DFT results

When a surface Re atom (bonded to 9 Re, and to Si of the adsorbate; level with the adsorbate-free surface's top heavy atom; one of 2 alike) beside the adsorbed product of the step SiMe3(NMe2) → SiMe3* + NMe2* on uncovered (0001) face of rhenium (adsorbed at an areal density of 0.95/nm²) is calculated with r2SCAN+rVV10 (remark: the product may have lower forms), the shortest bond length Re-Re is 2.61 Å, the longest bond length Re-Re is 2.89 Å and the bond length Re-Si (to the adsorbate) is 2.60 Å.